First-principles data

| Formula | Space group | Theory | Total magnetic moment per atom [Bohr magnetons per atom] |
|---|---|---|---|
| VCr2Si | P42/mmc | r2SCAN meta-GGA | 0.00 |